At the r²SCAN with semicore states level, an O atom (bonded to 1 In, 2 Ga and 1 Zn at 1.85 to 2.17 Å) in amorphous InGaZnO4 (cooled at 270 K/ps) (defect-free, quenched sample 3) (remark: such values missed their lab check; a learned potential made the glass) shows a ¹⁷O quadrupole coupling constant (C_Q) of 1.97 MHz.

At the PBEsol level, (Ca, Si) co-doped layered hexagonal AlN with 8.33% Ca and 8.33% Si on the cation sites, layers held flat (clamped to the wurtzite phase's (0001) plane at -1% biaxial strain, one quasi-random Al40Ca4Si4N48 cell) (remark: not checked against measurements) shows an energy relative to the wurtzite film of 498.7 meV per formula unit.

At the BEEF-vdW on rev-vdW-DF2 geometries level, an ordered monolayer of the thiol C11H24OS (R-SH → RS* + ½ H2, R = 11-hydroxyundecyl) on clean molybdenum (110) surface (remark: this kind of calculation missed its lab check) shows a SAM packing density with the lowest energy per adsorbate (3.58 vs 4.09 vs 4.77) of 3.58 molecules/nm².

At the HSE06 level, interstitial hydrogen in amorphous indium gallium zinc oxide (In:Ga:Zn = 3:1:2) (mean over sites) (remark: a learned potential made the glass; not checked against measurements; the RPA puts such levels lower in energy; some of its traps are shallow in r2SCAN, and may ionise in a larger cell) shows a charge-state transition level (-/+) under the CBM of -0.93 eV and an Ec − E(+1/-1), both charge states taken after any downhill hop of -0.93 eV.